First-principles data

| compound | case | method | remark | E_form,min + E_mig (long-range), charge +1 [eV] |
|---|---|---|---|---|
| interstitial H in amorphous In-Sn-Zn oxide (In:Sn:Zn = 1:1:1) | 150-atom sample no. 1, Fermi level at the conduction band minimum, against ½H2 | DFT (r2SCAN) | a learned potential made the glass; the activation energy is too high, to judge by measurements on In-Ga-Zn oxides | -0.16 |